Calculated properties

crystal  symmetry  system  method  remark  result
B2H6 on the clean bixbyite Y2O3(111) surface  -  intact molecule, surface coverage 0.52 nm^-2  rev-vdW-DF2//r2SCAN+rVV10  not checked against measurements; at best metastable, as a reacted form is lower in r2SCAN+rVV10  electronic adsorption energy ΔE_ads, exothermic negative -0.59 eV
Al/Co-terminated CoAl(110) with one outermost Al atom replaced by Ni  -  -  r2SCAN+rVV10 on rescaled rev-vdW-DF2 geometries  the same calculation in rev-vdW-DF2 missed its lab check on pure metals; the slab may have a lower magnetic state  substitutional defect formation energy E_f (μ_Ni from ferromagnetic bulk Ni, μ_Al from bulk Al) 2.03 eV; seg. energy (ref. like site at depth 4.1 Å, negative favors this site) -0.05 eV
cluster of 6 Al atoms on Al(111)  -  unreacted on the surface  PBEsol  the same calculation in r2SCAN+rVV10 missed its lab check; a larger cell may hold a lower, longer shape  energy of the heaped or upright form less the flat-lying form 0.44 eV
Ni  Fm-3m, cubic  oxygen interstitial at an edge dislocation with Burgers vector b = 1/2⟨110⟩, b = 1/2⟨110⟩, line direction ⟨112⟩, slip plane (111), defect spacing of 8.7 Å along the line  r2SCAN on RPBE geometries  this method missed its lab check  dislocation binding energy E_b (E_b > 0 means attraction) 1.47 eV